DFT results

bare C54-TiSi2(001), surface Ti atom (bonded to 8 Si, and to Cl of the adsorbate; 0.1 Å above the adsorbate-free surface's top heavy atom) beside intact adsorbed MoO2Cl2, coverage 0.64 per nm² by r2SCAN ΔSCF on r2SCAN+rVV10 geometries (remark: its lab check passed, but had no case like this; the thin slab distorts; the surface is metastable, as it has a lower form; partly dissociated, with a bond stretched by over 18%; its calibration, in a metal, may not carry over; at best metastable, as a reacted form is lower) => binding energy of the Ti 2p3/2 photoemission line (zero at the Fermi level, calibrated using one measured line) 454.10 eV
clean TiN(100) surface, surface Ti atom (bonded to 5 N, and to N of the adsorbate; level with the adsorbate-free surface's top heavy atom; one of 3 alike) beside intact adsorbed ZrCp(NMe2)3, surface coverage 0.86 nm⁻² by r2SCAN ΔSCF on r2SCAN+rVV10 geometries (remark: its lab check passed, but had no case like this; its calibration, in a metal, may not carry over) => binding energy of the Ti 2p3/2 photoemission line (zero at the Fermi level, calibrated using one measured line) 454.93 eV